Computed values

AgFr2SbBr6 (space group No. 225) was studied in r2SCAN+rVV10, where its mean atoms-in-molecules (AIM) basin volume for Fr equals 43.6 Å^3, its mean atoms-in-molecules (AIM) basin volume for Ag equals 18.9 Å^3, its mean atoms-in-molecules (AIM) basin volume for Sb equals 20.1 Å^3 and its mean atoms-in-molecules (AIM) basin volume for Br equals 37.0 Å^3.